Computed values

| compound | system | theory | remark | contribution of the gas-phase electronic energy to Δ‡G at T = 25 °C [kJ/mol] | implicit-solvent correction to the activation free energy at 25 °C [kJ/mol] | zero-point energy contribution to the Gibbs free energy of activation at 25 °C [kJ/mol] | finite-temperature enthalpy correction to the Gibbs free energy barrier (without ZPVE) at 25 °C [kJ/mol] | entropy correction (-TΔS) to the Gibbs activation energy at 25 °C [kJ/mol] |
|---|---|---|---|---|---|---|---|---|
| the aqueous cleavage of the Si-O bond of Si(OSiH3)2F-OSiH3 (a cluster model of SiO2) by water | 3 further explicit waters, in pure water, associative path | ωB97M-V/SMD//B3LYP-D4 | this method missed its lab check | 51.3 | -45.6 | 3.2 | -6.8 | 61.8 |
| Si-F cleavage by H2O(l) in Si(OH)2F-F | in neat water with 3 additional explicit waters, associative route | ωB97M-V/SMD//B3LYP-D4 | this method missed its lab check | 44.6 | -46.5 | 3.5 | -3.1 | 48.2 |
| the aqueous cleavage of the Ge-Si bond of Ge(OSiH3)(SiH3)2-SiH3 (a cluster model of SiGe under its native oxide) by F⁻ | 3 further explicit waters, etchant at 1 mol/L, associative path | ωB97M-V/SMD//B3LYP-D4 | this method missed its lab check; ωB97M-V's barriers for Ge and SiGe are far above those from measured etch rates | 13.8 | 74.0 | -3.7 | -3.3 | 64.0 |
| Ge–Si bond scission in Ge(SiH3)(OH)2-SiH3, a molecular model of SiGe, via acidic hydrolysis with H3O⁺ in water | 3 additional explicit water molecules, 1 M etchant, direct pathway without adduct formation | ωB97M-V/SMD//B3LYP-D4 | this method missed its lab check; probably too high, as the hydronium must stay beside the bond; ωB97M-V's barriers for Ge and SiGe are far above those from measured etch rates | 159.7 | -31.5 | 4.4 | -7.1 | 68.1 |
| the aqueous cleavage of the Hf-N bond of Hf(OH)3-NH2 (a cluster model of the oxidised surface of a nitride of Hf) by HF with H3O⁺ | 3 further explicit waters, etchant at 1 mol/L, its parts already together, a path on which the metal first binds the new group | ωB97M-V/SMD//B3LYP-D4 | this method missed its lab check; the metal has fewer neighbors than in many solids, so may react far more easily than its film; the metal may hold too few waters; ωB97M-V's barriers on metals are below measured ones | 100.4 | -37.4 | -5.5 | -0.5 | 0.1 |
| aqueous cleavage of the Si-N bond of Si(SiH3)(NH2)2-NHSiH3 (a cluster model of silicon-rich nitride) by OH⁻ | 1 M etchant, 3 more waters treated explicitly, associative channel | ωB97M-V/SMD//B3LYP-D4 | this method missed its lab check; ωB97M-V's Si-N barriers are far below those from measured etch rates | -66.8 | 42.6 | 11.9 | -6.6 | 69.5 |
| aqueous cleavage of the Ge-O bond of Ge(OH)3-OSiH3 (a cluster model of SiGe's oxide) by two HF | 3 extra explicit H2O, [preassociated etchant] = 1 M, associative mechanism | ωB97M-V/SMD//B3LYP-D4 | this method missed its lab check | -52.7 | 17.8 | 11.9 | -4.0 | 65.9 |
| oxidation of the Ge–Ge bond in the germanium cluster model GeH2(GeH3)–GeH3 by peracetic acid in aqueous solution | etchant conc. 1 M, single-step oxidation, 3 added explicit H₂O | ωB97M-V/SMD//B3LYP-D4 | this method missed its lab check; B3LYP-D4 and ωB97M-V disagree, so the saddle may be misplaced; probably too high, as this functional overestimates saddles with a long O-O bond; ωB97M-V's barriers for Ge and SiGe are far above those from measured etch rates | 111.3 | -6.0 | -0.4 | 2.6 | 49.3 |
| Si(OSiH3)(SiH3)2-H + OH⁻ (Si-H cleavage in water, Si native oxide cluster model) | 1 M etchant, 3 more waters treated explicitly, associative channel | ωB97M-V/SMD//B3LYP-D4 | this method missed its lab check; rough, as its top isn't a saddle | -32.4 | 8.1 | 8.3 | 1.4 | 51.1 |
| aqueous etch step in which water breaks the Si-O bond of the Hf-silicate cluster Si(OH)3-OHf(OH)3 with the aid of H3PO4 | 1 M etchant, 3 more waters treated explicitly, associative channel | ωB97M-V/SMD//B3LYP-D4 | this method missed its lab check; the metal has fewer neighbors than in many solids, so may react far more easily than its film; the metal may hold too few waters; forms with a further bridge, which can be much lower, were left out | 139.5 | -46.7 | -12.2 | -6.3 | 12.2 |
| Ge–N bond scission by HCl(aq) in the Ge(OH)3-NH2 cluster model of an oxidized Ge nitride surface | 3 extra explicit H2O, [preassociated etchant] = 1 M, associative mechanism | ωB97M-V/SMD//B3LYP-D4 | this method missed its lab check | 34.1 | 23.2 | -12.5 | 4.8 | -12.6 |
| aqueous-phase reaction of the OH⁻ anion with the cyclic silicon nitride cluster SiF2NH(SiH2NH)2 that breaks the Si–N bond of SiF2-NH | 1 M etchant, 3 more waters treated explicitly, associative channel | ωB97M-V/SMD//B3LYP-D4 | this method missed its lab check; ωB97M-V's Si-N barriers are far below those from measured etch rates | -78.7 | 62.4 | 10.6 | -2.8 | 62.1 |
| wet-etch step in which aqueous HF cleaves the Si-H bond on silicon (modeled as the cluster Si(SiH3)3-H) | 3 additional explicit water molecules, 1 M etchant, direct pathway without adduct formation | ωB97M-V/SMD//B3LYP-D4 | this method missed its lab check | 90.3 | -30.5 | -4.1 | 0.9 | 49.7 |
| aqueous cleavage of the Si-Si bond of Si(OH)-Si under the dimer of a nine-atom cage cut from Si(100) and capped with H (a cluster model of silicon) by water | direct reaction in pure water with 3 more waters included explicitly, no intermediate adduct | ωB97M-V/SMD//B3LYP-D4 | this method missed its lab check | 87.4 | -46.5 | 3.1 | -1.4 | 48.2 |
| HF-induced splitting of Zr(OH)2F-OZr(OH)3 (ZrO2 model cluster) at its Zr–O bond under aqueous conditions | 3 additional explicit water molecules, 1 M etchant, pathway in which the metal first binds the incoming group | ωB97M-V/SMD//B3LYP-D4 | this method missed its lab check; another path, with a much lower barrier, may be taken instead; the metal has fewer neighbors than in many solids, so may react far more easily than its film; the metal may hold too few waters; ωB97M-V's barriers on metals are below measured ones; forms with a further bridge, which can be much lower, were left out | 24.2 | 30.3 | -15.8 | 2.1 | -5.1 |
| Si–Si bond scission by OH⁻ in water for the silicon model cluster Si(OH)F2–SiH3 | 1 M etchant, 3 more waters treated explicitly, associative channel | ωB97M-V/SMD//B3LYP-D4 | this method missed its lab check | 39.9 | 6.9 | -3.3 | -5.8 | 12.8 |
| oxidation of the Si–H bond in SiH2F-H by HO2⁻ in water | stepwise oxidative pathway, 1 M etchant, 3 added explicit waters | ωB97M-V/SMD//B3LYP-D4 | this method missed its lab check; probably too high, as this functional overestimates saddles with a long O-O bond | 58.8 | 22.4 | -8.8 | -0.3 | 0.8 |
| HBr-induced splitting of InCl2(H2O)-SbH2 (InSb model cluster) at its In–Sb bond under aqueous conditions | 3 additional explicit water molecules, 1 M preassociated etchant, incoming ligand binds to the metal first | ωB97M-V/SMD//B3LYP-D4 | this method missed its lab check; the metal has fewer neighbors than in many solids, so may react far more easily than its film; the metal may hold too few waters; ωB97M-V's barriers on metals are below measured ones | 109.9 | -16.0 | -14.2 | -0.4 | 1.9 |
| aqueous cleavage of the Ge-H bond of GeH(GeH3)2-H (a cluster model of germanium) by two HF | adduct-free direct pathway, 1 M etchant as a preformed complex, 3 added explicit waters | ωB97M-V/SMD//B3LYP-D4 | this method missed its lab check; ωB97M-V's barriers for Ge and SiGe are far above those from measured etch rates | 119.2 | -31.0 | -3.0 | 1.8 | 52.1 |
| aqueous cleavage of the Ge-Ge bond of Ge(GeH3)(OH)2-GeH3 (a cluster model of germanium) by HF with acetic acid | 3 extra explicit H2O, [preassociated etchant] = 1 M, associative mechanism | ωB97M-V/SMD//B3LYP-D4 | this method missed its lab check; ωB97M-V's barriers for Ge and SiGe are far above those from measured etch rates | 102.7 | -28.9 | -0.2 | 2.1 | 51.2 |
| Si–O bond scission in SiF3-OSi(OH)3, a molecular model of SiO2, via acidic hydrolysis with H3O⁺ in water | 1 M etchant, 3 more waters treated explicitly, associative channel | ωB97M-V/SMD//B3LYP-D4 | this method missed its lab check; probably too high, as the hydronium must stay beside the bond | 37.8 | -44.7 | 8.5 | -9.3 | 75.4 |
| hydrolytic Si–N scission mediated by aqueous H3PO4 in a Si(NH2)3-NHSi(OH)3 cluster representing silicon nitride | 1 M etchant, 3 more waters treated explicitly, associative channel | ωB97M-V/SMD//B3LYP-D4 | this method missed its lab check; probably overstates the barrier, as another protonated group would leave first; another path, with a much lower barrier, may be taken instead; ωB97M-V's Si-N barriers are far below those from measured etch rates | -4.1 | 118.7 | -23.5 | 2.9 | -7.1 |
| cleavage of the Ti-N bond by aqueous F⁻ in the TiF3-NH2 cluster model of an oxidized Ti nitride surface | 3 additional explicit water molecules, 1 M etchant, pathway in which the metal first binds the incoming group | ωB97M-V/SMD//B3LYP-D4 | this method missed its lab check; the metal has fewer neighbors than in many solids, so may react far more easily than its film; the metal may hold too few waters; ωB97M-V's barriers on metals are below measured ones | 25.5 | 27.3 | -6.9 | 1.3 | -5.7 |
| HF-induced splitting of GeH(SiH3)2-SiH3 (SiGe model cluster) at its Ge–Si bond under aqueous conditions | 3 additional explicit water molecules, 1 M etchant, direct pathway without adduct formation | ωB97M-V/SMD//B3LYP-D4 | this method missed its lab check; ωB97M-V's barriers for Ge and SiGe are far above those from measured etch rates | 168.5 | -25.5 | -6.1 | 1.0 | 49.2 |
| wet chemical oxidation of the Ge-Sn bond in GeSn (cluster model Ge(OH)3-SnH3) by HO2⁻ in water | stepwise oxidative pathway, 1 M etchant, 3 added explicit waters | ωB97M-V/SMD//B3LYP-D4 | this method missed its lab check | -113.8 | 109.0 | 7.4 | -0.5 | 56.7 |
| H3PO4-induced splitting of Ga(OH)2(H2O)-SbH2 (GaSb model cluster) at its Ga–Sb bond under aqueous conditions | 3 additional explicit water molecules, 1 M etchant, pathway in which the metal first binds the incoming group | ωB97M-V/SMD//B3LYP-D4 | this method missed its lab check; the metal has fewer neighbors than in many solids, so may react far more easily than its film; the metal may hold too few waters; ωB97M-V's barriers on metals are below measured ones | 106.8 | -3.0 | -16.0 | -2.6 | 6.3 |
| aqueous cleavage of the Si-B bond of Si(OH)3-BH3⁻ (a cluster model of boron-doped silicon) by OH⁻ | dissociative reaction path, 1 M etchant, 3 added explicit waters | ωB97M-V/SMD//B3LYP-D4 | this method missed its lab check; continuum solvation is poor at so high a charge | 297.2 | -225.0 | 7.3 | -5.6 | 64.3 |
| aqueous cleavage of the Hf-O bond of Hf(OH)3-OY(OH)2(H2O) (a cluster model of doped or mixed HfO2) by water | hydrolysis in pure water, 3 additional explicit water molecules | ωB97M-V/SMD//B3LYP-D4 | this method missed its lab check; the metal has fewer neighbors than in many solids, so may react far more easily than its film; the metal may hold too few waters; ωB97M-V's barriers on metals are below measured ones; forms with a further bridge, which can be much lower, were left out | 82.9 | -30.6 | 4.0 | -4.9 | 10.3 |
| the aqueous cleavage of the Si-Si bond of SiH2(OH)-Si(GeH3)3 (a cluster model of SiGe) by OH⁻ | 3 further explicit waters, etchant at 1 mol/L, associative path | ωB97M-V/SMD//B3LYP-D4 | this method missed its lab check | 29.6 | 15.8 | -1.2 | -4.0 | 10.4 |
| aqueous oxidation of the Ge-Ge bond of GeH(GeH3)(SiH3)-GeH3 (a cluster model of SiGe) by HO2⁻ | etchant conc. 1 M, single-step oxidation, 3 added explicit H₂O | ωB97M-V/SMD//B3LYP-D4 | this method missed its lab check; probably too high, as this functional overestimates saddles with a long O-O bond; ωB97M-V's barriers for Ge and SiGe are far above those from measured etch rates | -5.0 | 70.7 | 3.2 | 1.2 | 52.3 |
| the aqueous cleavage of the Si-O bond of Si(OSiH3)2F-OSiH3 (a cluster model of SiO2) by water (helped by NH4⁺) | 3 further explicit waters, etchant at 1 mol/L, associative path | ωB97M-V/SMD//B3LYP-D4 | this method missed its lab check | 41.1 | -57.9 | 16.5 | -7.4 | 74.1 |
| H3PO4-induced splitting of GeCl(OH)2-OGeH3 (GeO2 model cluster) at its Ge–O bond under aqueous conditions | 1 M etchant, 3 more waters treated explicitly, associative channel | ωB97M-V/SMD//B3LYP-D4 | this method missed its lab check; rough, as its top isn't a saddle | -56.3 | 20.4 | 15.1 | -6.2 | 69.6 |